an O vacancy near the interface of SiO2 on the polar faces of 4H-SiC (model 3), 0.8 Å into the amorphous SiO2 from interface 1, the Si face, (0001), of 4H-SiC against SiO2, at a site bonded to 2 Si; HISS (remark: one site in one model; one charge is only metastable; the carrier is trapped on other atoms nearby; the same calculation in HSE06 missed its lab check); thermodynamic transition level ε(0/-1) relative to the 4H-SiC valence band maximum: 3.98 eV